Calculated properties

HfK2S3 (No. 12), gap: HSE06, wavelength: 589, thickness: 500 by r2SCAN with independent particles and HSE06's gap => polarization anisotropy of the absorption onset 0.05 eV, abs. coeff. (589 nm) 0.00 per μm, ion-clamped dielectric constant within the independent-particle approximation (IPA) 4.92, reciprocal dispersive power 12.0
Br6In2Ti (No. 128), gap: HSE06, wavelength: 589, thickness: 500 by r2SCAN+rVV10 with independent particles and HSE06's gap => polarization anisotropy of the absorption onset 0.19 eV, abs. coeff. (589 nm) 2.46 per μm, maximum theoretical power conversion efficiency (PCE) of a solar absorber layer 500 nm thick 21.0 %, ion-clamped dielectric constant within the independent-particle approximation (IPA) 6.20
InKSc2Se4 (No. 10), gap: HSE06, wavelength: 589, thickness: 500 by r2SCAN with independent particles and HSE06's gap => polarization anisotropy of the absorption onset 0.84 eV, abs. coeff. (589 nm) 1.50 per μm, maximum theoretical power conversion efficiency (PCE) of a solar absorber layer 500 nm thick 17.0 %, ion-clamped dielectric constant within the independent-particle approximation (IPA) 7.95